First-principles data

Calculations on monoclinic RuSe2 in No. 12 (+2.4% [001]/[010] shear strain) with r²SCAN+D3(BJ) (remark: without LO-TO splitting) yield a top zone-centre optical mode of 326 cm⁻¹.

Calculations on cubic Cu4PdSb in No. 216 with HSE06 hybrid DFT (remark: without LO-TO splitting) yield a top zone-centre optical mode of 311 cm⁻¹.

Calculations on monoclinic Zn3V2Nb in No. 12 with r2SCAN meta-GGA (remark: without LO-TO splitting) yield a top zone-centre optical mode of 280 cm⁻¹.

With r2SCAN meta-GGA, we obtain for hexagonal Mg5Sr in No. 191 (remark: without LO-TO splitting) a top zone-centre optical mode of 284 cm⁻¹.